SnSrTi2O6 [P4mm] was studied in LDA (remark: doubtful: it includes the strain energy of another functional's geometry), where its formation energy per atom equals -3.06 eV/atom.